Simulation summary

Calculations on the reaction Ge2H6(g) → GeH3* + GeH3* (dissociative adsorption) at two bonded surface atoms (bare Si and bare Si) on otherwise H-covered Si(110) (1.25 nm² cell) with RPBE//r²SCAN+rVV10 (remark: r2SCAN+rVV10 missed its lab check on barriers) yield an activation barrier relative to the adsorbed state of 0.44 eV, an apparent barrier referenced to separated reactants of 0.58 eV and an overall activation energy, largest rise from any state to a later one of 0.58 eV.
With RPBE//r²SCAN+rVV10, we obtain for the reaction O-Mo(NtBu)2(NMe2)* + H2O + H2O → O-Mo(NtBu)2(OH)* + HNMe2 + H2O (co-reactant's ligand exchange; following O-H* + Mo(NtBu)2(NMe2)2 → O-Mo(NtBu)2(NMe2)* + HNMe2; the grafted Mo is bonded to one O of the surface) on hydroxylated α-cristobalite SiO<sub>2</sub>(101) with 4.9 single silanols per nm² (1.63 nm² cell) (remark: r2SCAN+rVV10 missed its lab check on barriers) an activation barrier relative to the adsorbed state of 0.05 eV, an apparent barrier referenced to separated reactants of 0.33 eV, an activation energy of the reverse reaction starting from the adsorbed products of 0.65 eV and an effective energy barrier including the desorption step (largest climb from any state to any later state) of 0.33 eV.
Calculations on the reaction Si2H6(g) → SiH3* + SiH3* (dissociative adsorption; SiH3 goes to the Si atom and SiH3 to the Ge atom) at the two atoms of one dimer (bare Si and bare Ge) on otherwise H-passivated Si(001)-2×1 surface (2.36 nm² cell) with ωB97M-V//r²SCAN+rVV10 with a CCSD(T) cluster correction (remark: r2SCAN+rVV10 missed its lab check on barriers) yield an activation barrier relative to the adsorbed state of 0.71 eV, an apparent barrier referenced to separated reactants of 0.14 eV, a reverse activation energy of 2.68 eV and an overall activation energy, largest rise from any state to a later one of 0.71 eV.